Simulation summary

- dried amorphous SiO2, with strained, exposed Si and 1.4 free OH per nm², reaction O-H* + Si2Cl6 → O-Si(SiCl3)Cl2* + HCl (first ligand exchange; SiCl3 = trichlorosilyl), 1.45 nm² cell: HSE06-D3(BJ)//r2SCAN+rVV10 with a CCSD(T) cluster correction (remark: not checked against measurements; may bind too strongly, as part of the slab is held; one patch of a glass that a learned potential made) reactant E$_{ad}$ (negative for exothermic adsorption) -0.93 eV
- H/Si(111) at a coverage of one H on every top-layer Si atom, etch step (*Si)3Si• + C2F6(g) → (*Si)3SiF + CF3(CF2)(g) (the dangling bond taking F from C2F6), computational cell spanning 1.15 nm² in the surface plane: r2SCAN+rVV10 (remark: not checked against measurements) initial-state adsorption energy E$_{ad}$ (negative for binding) -0.17 eV, ΔE (separated reactants → separated products) -0.48 eV, adsorbed product complex energy with respect to the isolated reactants -0.72 eV, E$_{des}$ of the gaseous product 0.24 eV